Simulation summary

r2SCAN+rVV10 predicts that a C atom (in C9H16HfN2; bonded to 3 H and N; one of 3 alike) of the adsorbed product of the step O-Hf(C5H5)(NMe2)2* + O → O-Hf(C5H5)(NMe2)(NMeCH2)* + OH (earlier: HfCp(NMe2)3 binds at O-H and loses NMe2 as HNMe2) on surface-hydroxylated m-HfO₂(-111) (2.3 OH_t and 2.3 OH_br per nm²) (at a coverage of 0.76/nm²) (remark: the product may have lower forms) has a shortest bond length C-H of 1.09 Å, a longest bond length C-H of 1.10 Å, a bond length C-N of 1.48 Å and a height above the adsorbate-free surface's top heavy atom of 1.7 Å.
r2SCAN+rVV10 gives a C atom (in C6H18N3Ta; bonded to 3 H and N; one of 6 alike) of the adsorbed product of the step O-H* + O-Ta(NMe2)4* → (O)2Ta(NMe2)3* + HNMe2 (earlier: Ta(NMe2)5 binds at O-H and loses NMe2 as HNMe2) on La₂O₃(0001) (hexagonal, hydroxylated, 10.0 OH/nm²) (at a coverage of 0.83/nm²) (remark: one of several forms of this termination; the surface is metastable, as it has a lower form; the product may have lower forms) a shortest bond length C-H of 1.09 Å, a longest bond length C-H of 1.11 Å, a bond length C-N of 1.45 Å and a height above the adsorbate-free surface's top heavy atom of 3.0 Å.